According to HSE, a cobalt-for-manganese substitution in cubic Nb$_{6}$MnAl (space group #200) (1 of 4 replaced) has a N(E) within ~0.4 eV of E$_{F}$ of 0.513 states/eV per atom.

At the HSE level, the (0001) surface of Fe3Ni (space group R-3m) (6.5 Å film) (remark: doubtful: it includes the strain energy of another functional's geometry) shows a specific surface energy of 2.15 J/m^2.

At the GGA-PBEsol level, MoPd2Si3 (space group Pmc21) shows a lowest q = 0 optical phonon frequency ν$_{opt}$ (minus sign if imaginary) of 102.7 cm⁻¹.

At the optPBE-vdW level, monoclinic CoAsP (space group #14) shows an absorption edge at α = 10 μm⁻¹ of 0.992 eV, a reflectivity at 589 nm of 51.64 %, a refractive index at 589 nm of 5.472, an extinction coefficient at 589 nm of 1.837, a refractive index at 193 nm of 1.442 and an extinction coefficient at 193 nm of 2.645.

According to r²SCAN, tetragonal BSi$_{2}$As (space group #122) has a ΔH$_{f}$ of -0.09 eV/atom.

According to r²SCAN, a hexagonal YCuIn(10-10) slab (space group #189) (19.3 Å thick layer) has a mean NN distance of 2.813 Å, a film thickness (nucleus to nucleus) of 17.85 Å and a shortest nearest-neighbor distance of 2.717 Å.

According to HSE, a zinc-for-aluminum substitution in rhombohedral Ca$_{2}$Rh$_{3}$Al (space group #166) (1 of 4 replaced) has a N(E) within ~0.4 eV of E$_{F}$ of 0.394 states/eV per atom.

According to r²SCAN+rVV10, the (10-10) surface of ZrNi2Si (space group P63/mmc) (6.8 Å film) has a N(E) within ~0.2 eV of E$_{F}$ of 0.811 states/eV per atom.

According to r²SCAN, triclinic Na$_{2}$SVO$_{4}$F$_{3}$ (space group #2) has a unit-cell edge length a of 6.363 Å, a lattice parameter b of 6.412 Å and a c of 7.344 Å.

At the GGA-PBEsol level, triclinic SnGe$_{2}$SiSeS$_{7}$ (space group #1) shows a computed VBM–CBM gap of 2.05 eV.

According to PET-MAD-S 1.6 (machine-learned potential), orthorhombic VMo$_{11}$ (space group #71) has an incompressibility of 174 GPa.

According to DFT-LDA, AsSe2 (space group C2) has a reciprocal of the direction-averaged inverse hole effective mass of 0.507 m_e.